Computed values

At the transition-state theory on rev-vdW-DF2//r²SCAN+rVV10 level, the reaction O-Zr(NMe2)3* + H2 → O-ZrH(NMe2)2* + HNMe2 (co-reactant's ligand exchange; following O-H* + Zr(NMe2)4 → O-Zr(NMe2)3* + HNMe2; the grafted Zr is bonded to one O and one OH of the surface) on α-cristobalite SiO2(101) with a single-silanol density of 4.9 nm⁻² (cell area 1.63 nm²) (remark: r2SCAN+rVV10 missed its lab check on barriers; the products lie above the transition state; the starting surface has a lower form) shows a common logarithm of the reaction rate in s⁻¹ per open site under 1 Torr of reactant gas at 100 °C of -8.1, a common logarithm of the reaction rate in s⁻¹ per open site under 1 Torr of reactant gas at 200 °C of -5.5, a common logarithm of the reaction rate in s⁻¹ per open site under 1 Torr of reactant gas at 300 °C of -3.9 and a common logarithm of the reaction rate in s⁻¹ per open site under 1 Torr of reactant gas at 400 °C of -2.7.